Computed values

formula; space group; case; method; work function φ [eV]
HfTiRe (103); Imma, no. 74; -; r2SCAN; 3.83
SrInBi2 (201); P4/nmm, no. 129; -; r²SCAN+rVV10; 3.77
NaCl-type ScP (100); -; -; r²SCAN+rVV10; 4.47
V2InN (10-10); P6_3/mmc, no. 194; -; PBEsol; 3.95
Pt2CdSb (110); Fm-3m, no. 225; -; r²SCAN+rVV10; 4.60
HfPt3; Pmmn; (100) surface; r2SCAN; 5.01
Mg3RhSn (110); Cmcm, no. 63; -; r2SCAN; 3.49
CoSi4 (112); I4/mmm, no. 139; no spin; PBEsol; 4.75
V5Ge3 (001); I4/mcm, no. 140; -; r²SCAN+rVV10; 4.08
Li2Cu3Zn (10-17); R-3m, no. 166; -; r2SCAN; 3.68
Sm2InTe (10-14); R-3m, no. 166; -; r²SCAN+rVV10; 3.75
Nb3AlC2; P63/mmc; (10-10) surface; LDA; 4.22
BaAl5 (21-32); P6/mmm, no. 191; -; r²SCAN+rVV10; 3.53
Hf4NiGe4 (120); Pnma, no. 62; no spin; PBEsol; 4.16
NdGa3 (10-12); P6_3/mmc, no. 194; -; r2SCAN; 3.57
Zr2TaB6 (11-26); P6/mmm, no. 191; -; r2SCAN; 3.99
CrGa4 (111); Im-3m, no. 229; no spin; r2SCAN; 4.35
A15 Nb3Pt; Pm-3n; (100) surface; r2SCAN; 4.11
Sc4TeS2 (131); Cmcm, no. 63; -; r2SCAN; 3.21
Th3Ni3Ge4; I-43d; (110) surface, no spin; r2SCAN; 3.74
NbBe3; R-3m; (11-26) surface; r2SCAN; 4.32
SnTe5; P-3m1; (01-12) surface; r²SCAN+rVV10; 5.08
SrNi3Ge2 (11-20); P6_3/mmc, no. 194; no spin; r2SCAN; 3.65
ZrTi3 (11-20); P6_3/mmc, no. 194; -; PBEsol; 3.46